Ta4Mo3WN4 in I4mm / PET-OMat-S (machine-learned potential) / G_VRH: 157.9 GPa / Hill Young's modulus E_H: 404.2 GPa / ω_max(Γ) of the simulation cell: 603.7 cm^-1 / energy relative to the composition-weighted average of TaMoN and TaWN in their P4/nmm forms: -1.029 meV/atom / Poisson's ratio ν_H in the Hill approximation: 0.280 / longitudinal wave velocity of the polycrystalline aggregate: 6.123 km s⁻¹
Sc5O2 in C2/c / SevenNet-l3i5 (machine-learned potential) / G_VRH: 63.86 GPa / Hill Young's modulus E_H: 166.8 GPa / Poisson's ratio ν_H in the Hill approximation: 0.306
Pt3Cu2 in R-3m / MEAM (force field) / G_VRH: 55.36 GPa / Hill Young's modulus E_H: 152.7 GPa / single-crystal elastic constant C11: 339.6 GPa / single-crystal elastic constant C12: 193.0 GPa / single-crystal elastic constant C13: 161.4 GPa / single-crystal elastic constant C33: 234.7 GPa
Cu4Ge2SeSTe4 in Cm / PET-OMAD-S (machine-learned potential) / G_VRH: 20.22 GPa / Hill Young's modulus E_H: 54.53 GPa / ω_max(Γ) of the simulation cell: 293.3 cm^-1 / energy relative to the composition-weighted average of Cu2GeSeTe2 and Cu2GeSTe2 in their Imm2 forms: 0.666 meV/atom / Poisson's ratio ν_H in the Hill approximation: 0.348 / longitudinal wave velocity of the polycrystalline aggregate: 3.840 km s⁻¹
Ba4SiGe in R-3m / SevenNet-l3i5 (machine-learned potential) / G_VRH: 7.08 GPa / Hill Young's modulus E_H: 19.16 GPa / single-crystal elastic constant C11: 30.46 GPa / single-crystal elastic constant C12: 15.12 GPa / single-crystal elastic constant C13: 18.95 GPa / single-crystal elastic constant C33: 27.86 GPa
ZrBiLaSrO6 in R3 / SevenNet-l3i5 (machine-learned potential) / G_VRH: 35.36 GPa / Hill Young's modulus E_H: 92.35 GPa / single-crystal elastic constant C11: 163.3 GPa / single-crystal elastic constant C12: 91.39 GPa / single-crystal elastic constant C13: 43.26 GPa / single-crystal elastic constant C33: 88.99 GPa
Ag3LiCl4 in I-42m / PET-OMAD-S (machine-learned potential) / G_VRH: 3.19 GPa / Hill Young's modulus E_H: 9.26 GPa / single-crystal elastic constant C11: 36.11 GPa / single-crystal elastic constant C12: 32.23 GPa / single-crystal elastic constant C13: 31.09 GPa / single-crystal elastic constant C33: 34.74 GPa
CaZn2AlSn in F222 / MACE-MPA-0 (machine-learned potential) / G_VRH: 27.76 GPa / Hill Young's modulus E_H: 70.07 GPa / energy relative to the composition-weighted average of CaZn2Al2 and CaZn2Sn2 in their I4/mmm forms: -0.761 meV/atom / Poisson's ratio ν_H in the Hill approximation: 0.262 / longitudinal wave velocity of the polycrystalline aggregate: 4.162 km s⁻¹ / shear sound speed (polycrystalline): 2.363 km s⁻¹
TiCo6Sn6 in P6/mmm / SevenNet-0 (machine-learned potential) / G_VRH: 42.68 GPa / Hill Young's modulus E_H: 116.3 GPa / single-crystal elastic constant C11: 189.5 GPa / single-crystal elastic constant C12: 109.5 GPa / single-crystal elastic constant C13: 105.2 GPa / single-crystal elastic constant C33: 263.5 GPa
AuRh2La2 in P2/m / MACE-MPA-0 (machine-learned potential) / G_VRH: 21.86 GPa / Hill Young's modulus E_H: 59.93 GPa / Poisson's ratio ν_H in the Hill approximation: 0.371 / longitudinal wave velocity of the polycrystalline aggregate: 3.326 km s⁻¹ / shear sound speed (polycrystalline): 1.507 km s⁻¹ / θ_D^el: 176.6 K
SnNiAuIn in C2/m / MACE-MPA-0 (machine-learned potential) / G_VRH: 30.73 GPa / Hill Young's modulus E_H: 82.12 GPa / Poisson's ratio ν_H in the Hill approximation: 0.336 / longitudinal wave velocity of the polycrystalline aggregate: 3.531 km s⁻¹ / shear sound speed (polycrystalline): 1.754 km s⁻¹ / θ_D^el: 214.7 K
Sc4SiPS2 in I-4m2 / MACE-MPA-0 (machine-learned potential) / G_VRH: 62.93 GPa / Hill Young's modulus E_H: 152.3 GPa / single-crystal elastic constant C11: 220.4 GPa / single-crystal elastic constant C12: 23.95 GPa / single-crystal elastic constant C13: 22.88 GPa / single-crystal elastic constant C33: 208.5 GPa
Bi4Sc5Te in I4/m / PET-MAD-S 1.6 (machine-learned potential) / G_VRH: 31.34 GPa / Hill Young's modulus E_H: 79.80 GPa / single-crystal elastic constant C11: 119.3 GPa / single-crystal elastic constant C12: 33.78 GPa / single-crystal elastic constant C13: 21.81 GPa / single-crystal elastic constant C33: 134.4 GPa
ZnCdMg6O8 in C2/m / MACE-MPA-0 (machine-learned potential) / G_VRH: 82.88 GPa / Hill Young's modulus E_H: 209.3 GPa / Poisson's ratio ν_H in the Hill approximation: 0.263
ZrAgAl in P-62m / PET-OMAD-S (machine-learned potential) / G_VRH: 52.14 GPa / Hill Young's modulus E_H: 136.3 GPa / single-crystal elastic constant C11: 178.3 GPa / single-crystal elastic constant C12: 72.58 GPa / single-crystal elastic constant C13: 100.6 GPa / single-crystal elastic constant C33: 155.4 GPa
Cu4Ni5 in I4/mmm / MEAM (force field) / G_VRH: 73.11 GPa / Hill Young's modulus E_H: 191.4 GPa / single-crystal elastic constant C11: 288.0 GPa / single-crystal elastic constant C12: 74.28 GPa / single-crystal elastic constant C13: 139.0 GPa / single-crystal elastic constant C33: 221.2 GPa
SrCaMo2O8 in I-4 / PBEsol / G_VRH: 35.18 GPa / Hill Young's modulus E_H: 91.52 GPa / ω_max(Γ) of the simulation cell: 868.9 cm^-1 / energy relative to the composition-weighted average of SrMoO4 and CaMoO4 in their I41/a forms: 7.330 meV/atom / Poisson's ratio ν_H in the Hill approximation: 0.301 / longitudinal wave velocity of the polycrystalline aggregate: 5.198 km s⁻¹
VMoTaO6 in P-421m / MACE-MPA-0 (machine-learned potential) (remark: doubtful: it relaxed to a cell whose proportions differ from the given one's by over 8%) / G_VRH: 77.53 GPa / Hill Young's modulus E_H: 205.1 GPa / single-crystal elastic constant C11: 245.4 GPa / single-crystal elastic constant C12: 168.8 GPa / single-crystal elastic constant C13: 144.4 GPa / single-crystal elastic constant C33: 334.1 GPa
HgAg2GeTe4 in I-42m / PBEsol / G_VRH: 13.77 GPa / Hill Young's modulus E_H: 37.65 GPa / single-crystal elastic constant C11: 59.17 GPa / single-crystal elastic constant C12: 40.78 GPa / single-crystal elastic constant C13: 42.10 GPa / single-crystal elastic constant C33: 56.24 GPa
CaF2 in P4_2/mnm / r²SCAN / G_VRH: 23.39 GPa / Hill Young's modulus E_H: 63.27 GPa / single-crystal elastic constant C11: 78.52 GPa / single-crystal elastic constant C12: 69.14 GPa / single-crystal elastic constant C13: 54.34 GPa / single-crystal elastic constant C33: 142.5 GPa [experiment: CaF2 (Fm-3m): Young's modulus = 110 GPa (295.5 K, Hill average of single-crystal constants); CaF2 (fluorite, Fm-3m): shear modulus = 44.4 GPa]
MgTa2O6 in C2/m / PET-OMAD-S (machine-learned potential) / G_VRH: 45.44 GPa / Hill Young's modulus E_H: 120.3 GPa / ω_max(Γ) of the simulation cell: 855.1 cm^-1 / Poisson's ratio ν_H in the Hill approximation: 0.324 / longitudinal wave velocity of the polycrystalline aggregate: 4.922 km s⁻¹ / shear sound speed (polycrystalline): 2.511 km s⁻¹
PtRu6 in P-3m1 / GFN1-xTB (tight binding) / G_VRH: 67.68 GPa / Hill Young's modulus E_H: 180.4 GPa / single-crystal elastic constant C11: 372.2 GPa / single-crystal elastic constant C12: 119.0 GPa / single-crystal elastic constant C13: 111.7 GPa / single-crystal elastic constant C33: 233.7 GPa
ZnHg2SeTe2 in Cm / PBEsol / G_VRH: 17.08 GPa / Hill Young's modulus E_H: 45.77 GPa / Poisson's ratio ν_H in the Hill approximation: 0.340 / longitudinal wave velocity of the polycrystalline aggregate: 3.104 km s⁻¹ / shear sound speed (polycrystalline): 1.528 km s⁻¹ / θ_D^el: 163.8 K
PtPdZr2Ge2 in Pmc2_1 / MACE-MPA-0 (machine-learned potential) / G_VRH: 77.93 GPa / Hill Young's modulus E_H: 201.5 GPa / ω_max(Γ) of the simulation cell: 232.2 cm^-1 / energy relative to the composition-weighted average of ZrPtGe and ZrPdGe in their Pnma forms: -4.462 meV/atom / Poisson's ratio ν_H in the Hill approximation: 0.293 / longitudinal wave velocity of the polycrystalline aggregate: 5.150 km s⁻¹